r2SCAN meta-GGA run on La2Pt4Sn3Sb in P-4m2 finished: interband ε2 (3 eV) = 10, interband ε2 (5 eV) = 7.6
r2SCAN meta-GGA run on NbCo4Zn in F-43m finished: interband ε2 (3 eV) = 23, interband ε2 (5 eV) = 10
r2SCAN meta-GGA run on MgAg2Zn in Imm2 finished: interband ε2 (3 eV) = 5.9, interband ε2 (5 eV) = 2.4
r2SCAN meta-GGA run on SrCu2In in R-3m finished: interband ε2 (3 eV) = 4.0, interband ε2 (5 eV) = 4.0